| formula | space group | system | functional | remark | result |
|---|---|---|---|---|---|
| reduced-density amorphous InGaZnO4 (ρ = 5.53 g cm⁻³) | - | In atom (neighbours O at 2.02, 2.03, 2.05, 2.21 and 2.44 Å; nearest metal Ga at 3.14 Å; 4.86 Å from the defect) at an O vacancy (charge +1; the missing O was bonded to 2 In and 2 Ga; nearest metals Ga at 1.9 Å, In at 2.1 Å, Ga at 2.5 Å, In at 2.6 Å and Ga at 3.4 Å) | HSE06 on r2SCAN geometries | a learned potential made the glass; this form is never the stable one in HSE06 | s-channel spin population in the atom's projector augmented-wave sphere 0.004 electrons; α minus β p-electron population in the atom's PAW sphere 0.003 electrons; atomic d spin population ρ_d within the PAW radius 0.000 electrons |
| clean TiN(100) surface | - | reaction [C4H9S]* + MoO2Br2 → Br* + [C4H9S]MoO2Br* at a full inhibitor layer of butanethiol (bound by BuSH → C4H9S* + ½ H2; 5.6 per nm²), less one molecule per cell,, A = 1.78 nm², P = 10 Pa | transition-state theory on optB88-vdW//r2SCAN+rVV10 | not checked against measurements; a higher saddle may lie on the way; from a constrained structure, not a true saddle; in the adsorbed product the ligand only bridges to the surface; its electronic state is in doubt; other bonds change too; the product can fall back, so it assumes a further step that takes 1 s; the reference layer relaxed to a lower form; the top may be a constrained point on the way into the layer; with estimated vibrations | log10(net TOF / s⁻¹) at 250 °C, without competing reactions -3.0; log10(net TOF / s⁻¹) at 400 °C, without competing reactions -2.7; log10(net TOF / s⁻¹) at 550 °C, without competing reactions -4.1 |
| rutile TiO2 with 2 Al for Ti and 1 O vacancy in 16 formula units | - | lowest arrangement found, (001) film at +2% biaxial strain, space group Cm, the ideal rutile cell's axes a ≤ b, single domain at 0 K and fixed strain | LDA | the same calculation in r2SCAN+rVV10 missed its lab check; the rutile cell can't hold a distortion that may lower it; seems to include a switch that may be irreversible; the cell is polar, so this may be a frozen ferroelectric's response; r2SCAN+rVV10 missed a lab check of how strain shifts anatase's soft mode; undoped rutile TiO2 comes out much too soft | out-of-plane induced polarization at 1 MV/cm (softer sense) 28.89 μC/cm2; energy stored per unit volume at a through-thickness field of 1 MV/cm of the softer polarity 5.59 J/cm³ |
| zinc-blende AlP | - | zirconium atom occupying an aluminum lattice site (Zr_{Al}), under the most favourable growth conditions for the dopant, Δμ_Zr = -1.75 eV and Δμ_Al = -0.12 eV relative to the elemental phases | r2SCAN with HSE06 band edges | not checked against measurements | defect formation energy at the valence band maximum (q = +1) 0.95 eV; defect formation energy at the valence band maximum (q = -1) 5.46 eV; ΔH_f (E_F = E_VBM + E_g/2) 2.10 eV |
| CNH* → NH* + C* on Si-terminated NbSi2(10-12) | - | - | optB88-vdW//rev-vdW-DF2 | the same calculation in rev-vdW-DF2 missed its lab check | energy barrier for the surface reaction from the adsorbed initial state 1.27 eV |
| amorphous hydrogenated silicon with 10 at.% hydrogen content (simulated as H12Si108) | - | reaction Si-H + H2 → Si-H + H2 of one molecule with one Si-H bond, at one 1.49 Å bond picked as typical, with the attacked Si bonded to 1 H and 3 Si, and the leaving H to 1 Si, at the transition state | r2SCAN+rVV10 | a learned potential made the glass; other bonds change too | imag. freq. (rest of host fixed) 1573 cm^-1; Si···H separation of the attacked centre and the leaving atom 1.72 Å; r(Si_attacked–H_mol) for the molecule's attacking atom 1.79 Å; r(attacking H···transferred H) 1.12 Å; leaving-H to transferred-H distance 1.01 Å |
| the reaction SiH3SiH2* → SiH3* + SiH2* on Ni/Si-terminated NiSi(111) | - | - | RPBE//rev-vdW-DF2 | the saddle has no imaginary mode on a rigid slab; an earlier saddle may be higher | energy barrier for the surface reaction from the adsorbed initial state 0.30 eV |
| Hf0.5Zr0.5O2 in the tetragonal P42/nmc structure with Gd replacing 12.5% of the cations, charge-balanced by vacancies on 3.12% of the O sites | - | epitaxially strained to the (001) plane of the polar phase at 0% biaxial strain, in its own lowest-energy orientation, single Hf14Zr14Gd4O62 SQS | r2SCAN+rVV10 | the tetragonal cell is distorted, and is tetragonal only on average | CN_eff(O) 3.4; mean bond length around O 2.167 Å |
| Fd-3m diamond doped to a level of 1.4×10²¹/cm³ by replacing 0.781% of its C with N | - | periodic doping, neutral charge state, lattice vectors held at pristine r2SCAN values, 3m symmetry at the dopant, SOC off | LAK on r2SCAN geometries | not checked against measurements | nitrogen character of the conduction band edge 4.0 %; conduction band edge spin splitting (minority minus majority) -0.178 eV |
| the gas-phase ligand exchange SiBr4 + AlH(CH3)2 → SiHBr3 + Al(CH3)2Br | - | - | transition-state theory with Eckart tunneling on ωB97M-V//ωB97X-D3(BJ) | not checked against measurements; overstated, as the saddle lies below the reactants | log10(k_∞/k_coll) at 100 °C -5.4; log10(k_∞/k_coll) at 200 °C -5.4; log10(k_∞/k_coll) at 300 °C -5.5; log10(k_∞/k_coll) at 400 °C -5.5 |
| monoclinic HfO2 | P21/c | Ca on Hf's site next to interstitial H, charge -1, C1 symmetry, local vibrational mode: the highest of 3, mainly a stretch of O-H | r²SCAN | - | fraction of the mode's kinetic energy localized on the defect's H atom 0.94; fractional contribution to the kinetic energy of the mode from one oxygen atom located 0.99 Å from the defect hydrogen 0.06 |
| gas-phase reaction WO2HI → WO2 + HI | - | - | ωB97M(2)//PBE0-D3(BJ) | not checked against measurements; the saddle lies below the separated products | single-step enthalpy barrier at 298 K 332.0 kJ mol⁻¹ |
| hydroxylated rutile SnO2(110), with 4.7 terminal OH and 4.7 bridging OH per nm² | - | butanethiol adsorbed, 1.29 nm² cell, gas at 10 Pa | transition-state theory on HSE06-D3(BJ)//r2SCAN+rVV10 | not checked against measurements; sensitive to the slab's thickness | log10 θ_eq of the intact molecule at 250 °C, neglecting reactions -6.9 |
| the reaction N(CH3)3* + O* → CH3N(CH2)CH3* + OH* on Mo(110) | - | - | rev-vdW-DF2 | - | transition-state C–H bond length for the bond being broken 1.50 Å; H-O bond length in the transition state (forming bond) 1.16 Å; magnitude of the TS imaginary frequency with the slab atoms held fixed 1015 cm^-1; q_Bader(ads) at the TS -1.08 e; ZPE difference between transition state and initial state -0.15 eV |
| 4H-polytype SiC(0001) covered by H | - | reaction SiCl2(g) + H* → SiHCl2* (insertion in a surface bond) at a surface Si atom, in-plane supercell area 0.98 nm² | rev-vdW-DF2//r2SCAN+rVV10 | not checked against measurements | transition-state energy relative to the adsorbed state 0.80 eV; ΔE‡ measured from the infinitely separated reactants 0.49 eV; energy barrier of the reverse step 1.56 eV; effective energy barrier (largest climb from any state to any later state on the path) 0.80 eV |
| gas-phase dissociation SnCl4(py) → SnCl3(py) + Cl | - | py: pyridine | PBE0-D3(BJ)//ωB97X-D3(BJ) | not checked against measurements | BDE at 0 K 3.29 eV |
| electron-induced dipolar dissociation of gaseous Ni(O)H into H⁻ and NiO⁺ | - | - | r2SCAN-D4//ωB97X-D3(BJ) | not checked against measurements; a ground state's spin is unsure | 0 K thermochemical limit for the reaction 10.65 eV |
| the gas-phase dissociative ionization e⁻ + GeCl3(dmae) → GeCl3 + dmae⁺ (rearranged) + 2 e⁻ | - | dmae: 2-dimethylaminoethoxo | PBE0-D3(BJ)//ωB97X-D3(BJ) | not checked against measurements | 0 K thermochemical limit for the reaction 8.55 eV |
| P21/c monoclinic phase of Hf0.5Zr0.5O2 with Ge dopants occupying 6.25% of cation sites | - | epitaxially strained to the (001) plane of the polar phase at +2% biaxial strain, in its own lowest-energy orientation, single Hf15Zr15Ge2O64 SQS | r2SCAN+rVV10 | - | calculated density 7.799 g cm⁻³; ω_eff of the polar phonons 339 cm^-1 |
| silylated alpha-cristobalite SiO2 (101) surface, 2.4 O-SiMe3 and 2.4 OH per square nanometer | - | etch step (*O)Si(CH3)3 + HF(g) + HF(g) → *OH + HF(g) + SiF(CH3)3(g) (HF breaking the last Si-O back bond, with a second HF as the proton's relay), 1.63 nm² slab cell | ωB97M-V//r2SCAN+rVV10 | not checked against measurements | coadsorption energy of the two molecules before reaction (negative = bound) -1.22 eV; ΔE_r from isolated reactants to desorbed products -0.31 eV; reaction energy from the separated reactants to the adsorbed products, before desorption -1.12 eV; total desorption energy of both volatile products 0.80 eV |
| amorphous In-Ga-Zn-O (In:Ga:Zn = 3:2:1) | - | O atom (bonded to 1 In and 2 Ga; to 2 In and 1 Ga without the defect; 1.73 Å from the defect) at interstitial H (charge -1; as a hydroxyl; nearest metals Ga at 2.4 Å, Zn at 2.6 Å, In at 2.7 Å, Ga at 2.8 Å and In at 2.9 Å) | r²SCAN | not checked against measurements; a learned potential made the glass; it may ionize in a larger cell; metals trap two of the electrons, and in HSE06 such forms are almost never as stable as charge +1; without the cell's charged background, about 0.2 eV higher per unit of positive charge; with the core hole its sign may differ | initial-state O 1s core-level shift (CLS) from the mean O binding energy in the defect-free film -0.28 eV; defect-induced initial-state shift in the O 1s binding energy of the same atom 0.06 eV |
| gas-phase dissociative electron attachment e⁻ + Ru(EtCp)Et(CO) → RuEt(CO) + EtCp⁻ | - | - | B2GP-PLYP-D3(BJ)//ωB97X-D3(BJ) | not checked against measurements | 0 K thermochemical limit for the reaction 2.73 eV |
| gas-phase dissociative electron attachment e⁻ + MoCp(NH2) → MoCp + NH2⁻ | - | - | B2GP-PLYP-D3(BJ)//ωB97X-D3(BJ) | not checked against measurements | 0 K thermochemical limit for the reaction 3.78 eV |
| gas-phase reaction SiF3(NHEt) → SiF3(NH2) + C2H4 | - | - | ωB97M(2)//PBE0-D3(BJ) | not checked against measurements | single-step enthalpy barrier at 298 K 313.4 kJ mol⁻¹ |